DFT results

transition state of the gas-phase oxidative addition Ru(cymene) + HI → RuH(cymene)I, triplet path; cymene: p-cymene by ωB97X-D3(BJ) => magnitude of the imaginary wavenumber 568 cm-1, Hirshfeld charge of the first reactant fragment -0.12 e, integrated spin density on the atoms of reactant 1 1.83
transition state of the gas-phase oxygen transfer MoO3 + CO → MoO2 + CO2, reaction path with 2S+1 = 1 by ωB97X-D3(BJ) => magnitude of the imaginary wavenumber 440 cm-1, length of the additional Mo-C bond between the two reactants 2.08 Å, Mo–C Mayer BO (additional inter-reactant bond) 0.69, Hirshfeld charge of the first reactant fragment -0.01 e
the transition state of the gas-phase abstraction Ru(CH3)Cp(CO)2 + H → Ru(CH2)Cp(CO)2 + H2, doublet path by ωB97X-D3(BJ) => magnitude of the imaginary wavenumber 1386 cm-1, Hirshfeld charge of the first reactant fragment 0.06 e, integrated spin density on the atoms of reactant 1 0.60
transition state of the gas-phase silylation Ru(C2H5)Cp(CO)2 + SiH4 → Ru(C2H5)(SiH3)(CO)2 + CpH, reaction path with 2S+1 = 1 by ωB97X-D3(BJ) => magnitude of the imaginary wavenumber 975 cm-1, length of the additional Ru-H bond between the two reactants 1.71 Å, Ru–H Mayer BO (additional inter-reactant bond) 0.42, Hirshfeld charge of the first reactant fragment 0.11 e